{"formula": "Ag2H6Li", "sg": "P321, No. 150", "xc": "RPBE+D3", "calculated band gap [eV]": 0.00}
{"formula": "Sr2GaNbN4", "sg": "P4mm", "xc": "PET-OMat-S (machine-learned potential)", "E_f [eV atom⁻¹]": -0.79}